Calculated properties

compound; space group; theory; hole mass (harmonic mean over directions) [m_e]; shear modulus (Hill average) [GPa]; Young's modulus (Hill average) [GPa]; highest zone-centre vibration of the computed cell [cm⁻¹]; energy of mixing from BeMgSe2 and BeCdSe2 in the P-4m2 structure [meV/atom]; Poisson's ratio (Hill average)
Be3MgCd2Se6; C2; GGA-PBEsol; 0.337; 26.63; 69.96; 497.0; -1.568; 0.314